First-principles data

* Hf$_{2}$S (P6$_{3}$/mmc), (11$\bar{2}$0) in-plane biaxial strain of +1%, no out-of-plane cell relaxation: PET-OMat-S (machine-learned potential) strain energy E$_{s}$ 3.729 meV per atom, average in-plane stress (tensile positive) 3.009 GPa
* Mn$_{6}$CaO$_{8}$ (Fm$\bar{3}$m): r²SCAN largest local spin magnetic moment μ$_{spin}$ 4.120 Bohr magnetons
* CuZnNi$_{2}$ (Fm$\bar{3}$m): r²SCAN average volume per atom 11 A^3/atom
* Ti$_{2}$SiO$_{6}$ (C2), -2% uniaxial strain parallel to [001]: GGA-PBEsol largest Ti–ligand distance in the first coordination shell 1.816 Å
* ordered W$_{0.5}$Mo$_{0.5}$S$_{2}$, nanosheet: GGA-PBEsol (remark: without LO-TO splitting) highest optical phonon frequency at Γ 460 cm⁻¹
* AlFeCo$_{2}$ (Cmcm): EAM (force field) average volume per atom 12 A^3/atom
* ordered Mg$_{0.5}$Zn$_{0.5}$CuO$_{2}$ (P3m1): GGA-PBEsol mass density 5.082 g/cm³, mean nearest-neighbour distance 1.945 Å, cell length a 3.206 Å, cell parameter along the c axis 10.31 Å, mean bond length between the Cu site and its 4 nearest neighbours 1.949 Å
* CoNiAl2 (Pm): GGA-PBE DOS near E$_{F}$ (about ±0.2 eV) 0.636 states/eV per atom, spin polarization around the Fermi energy -13.89 %, largest local spin magnetic moment μ$_{spin}$ 0.518 Bohr magnetons